Calculated properties

## Cs3Am2Cl8 in P-1
r²SCAN+rVV10 results
mean Bader charge (Cs): 0.87 e
mean Bader charge (Am): 1.81 e
mean Bader charge (Cl): -0.78 e

## monoclinic In5Pd11 in P2/m
r²SCAN results
mean Bader charge (Pd): -0.35 e
mean Bader charge (In): 0.77 e